Calculated properties

According to r2SCAN+rVV10, Mg-doped rock-salt CaO (4 Mg replacing Ca in 16 formula units) (one special quasirandom structure, stress-free) (remark: not checked against measurements) has a ΔE with respect to 0.75 CaO (rock salt) + 0.25 MgO (rock salt) of 158.2 meV per formula unit.